According to HSE06 hybrid DFT, a neutral Al vacancy (V_Al) (site 2 of 2) in Al2B4N5As [Cm] (24 atoms/cell) has a computed E_LUMO − E_HOMO of 0.000 eV.

At the PBE0-1/3 level, a neutral Se antisite on the Nb site (Se_Nb) in Na3NbS2Se2 [Fmm2] (32 atoms/cell) shows a computed E_LUMO − E_HOMO of 2.283 eV, a total magnetic moment per cell of 1 μ_B and a maximum site-projected spin moment of 0.307 μ_B.

According to DFT-LDA, Cu substituting for Nb in NbTe4 [C2/c] (1 in 6) has a computed E_LUMO − E_HOMO of 0.000 eV.

At the DFT (PBEsol) level, Ir substituting for Sr in SrSiO3 [Pm-3m] (1 in 8) shows a computed E_LUMO − E_HOMO of 0.533 eV.

At the vdW-DF2 level, SiSn [P-3m1] shows a computed E_LUMO − E_HOMO of 0.000 eV.

At the vdW-DF-cx level, a neutral As vacancy (site 3 of 4) in Ga3PAs2 [Pm] (24-atom cell) shows a computed E_LUMO − E_HOMO of 0.000 eV.

At the rMS-RPBEl level, Ga4P2AsSb [Pm] shows a computed E_LUMO − E_HOMO of 0.153 eV.

According to DFT (PBEsol), Cu replacing Sn (Cu_Sn) in SnGeBi2Se5 [Cm] (site fraction 1/4) has a computed E_LUMO − E_HOMO of 0.000 eV and a computed width of the largest electronic gap close to EF of 0.254 eV.

According to r²SCAN+D3(BJ), Nb replacing In (Nb_In) in InGaS3 [P61] (site fraction 1/6) has a computed E_LUMO − E_HOMO of 0.642 eV.

At the DFT (PBEsol) level, In replacing Ge (In_Ge) (site 2 of 2) in La8PtGe5 [I-4] (site fraction 1/10) shows a computed E_LUMO − E_HOMO of 0.000 eV.

At the HSE06 hybrid DFT level, Co replacing Zr (Co_Zr) in ZrTe5 (zirconium pentatelluride) [Cmcm] (site fraction 1/6) (remark: doubtful: the moment doesn't fit the electron count, so bands are partly filled on this k-mesh) shows a computed E_LUMO − E_HOMO of 0.000 eV, a total magnetic moment per cell of 3.5 μ_B and a maximum site-projected spin moment of 2.413 μ_B.

According to DFT (PBEsol), a neutral Cd vacancy (V_Cd) in Cd2SSe [I41/amd] (32 atoms/cell) has a computed E_LUMO − E_HOMO of 0.000 eV.

According to M08-SO, a neutral P vacancy (V_P) (site 1 of 2) in Ga3P2As [P63mc] (36 atoms/cell) has a computed E_LUMO − E_HOMO of 0.000 eV and a maximum site-projected spin moment of 0.155 μ_B.

According to DFT (PBEsol), N replacing O (N_O) (next to 2 Te) in CaTeO4 (calcium tellurate) [Pbcn] (site fraction 1/32) has a computed E_LUMO − E_HOMO of 0.890 eV.

At the DFT (PBEsol) level, Si replacing Al (Si_Al) in In3Ga2Al2As7 [I-4m2] (site fraction 1/4) shows a computed E_LUMO − E_HOMO of 0.000 eV.

At the r²SCAN+D3(BJ)-ATM level, Zn replacing Al (Zn_Al) in Nb3Al2C [P4132] (doped with 12.5% zinc) shows a computed E_LUMO − E_HOMO of 0.000 eV.

At the r2SCAN meta-GGA level, BeTi [Pm-3m] shows a computed E_LUMO − E_HOMO of 0.000 eV.

At the HSE06 hybrid DFT level, Bi replacing As (Bi_As) in In4PAsSb2 [P3m1] (site fraction 1/4) shows a computed E_LUMO − E_HOMO of 0.000 eV.

At the HSE06 hybrid DFT level, Sn replacing Sb (Sn_Sb) (next to 4 Al) in InAl3P2Sb2 [R3m] (site fraction 1/8) shows a computed E_LUMO − E_HOMO of 0.000 eV.

According to r2SCAN meta-GGA, Si replacing Co (Si_Co) in Mn2CoAl [F-43m] (site fraction 1/8) (remark: doubtful: the moment doesn't fit the electron count, so bands are partly filled on this k-mesh) has a computed E_LUMO − E_HOMO of 0.000 eV.

At the DD-PBE0 level, P replacing Se (P_Se) (site 1 of 2) in BaGa2Se4 [Cccm] (site fraction 1/16) shows a computed E_LUMO − E_HOMO of 1.241 eV, a total magnetic moment per cell of 1 μ_B and a maximum site-projected spin moment of 0.447 μ_B.

According to HSE06 hybrid DFT, a neutral Se-on-Li antisite (site 1 of 2) in Li2TlAlSe4 [I-4] (40-atom cell) has a computed E_LUMO − E_HOMO of 0.000 eV.

According to HSE06 hybrid DFT, Fe replacing Ga (Fe_Ga) (site 5 of 5) in In2Ga5As5Sb2 [Cm] (site fraction 1/15) (remark: doubtful: the moment doesn't fit the electron count, so bands are partly filled on this k-mesh) has a computed E_LUMO − E_HOMO of 0.000 eV, a total magnetic moment per cell of 4 μ_B and a maximum site-projected spin moment of 3.380 μ_B.

According to B3LYP, Ga replacing Sn (Ga_Sn) in MgSnN2 (magnesium tin nitride) [I-42d] (site fraction 1/8) has a computed E_LUMO − E_HOMO of 0.000 eV and a maximum site-projected spin moment of 0.160 μ_B.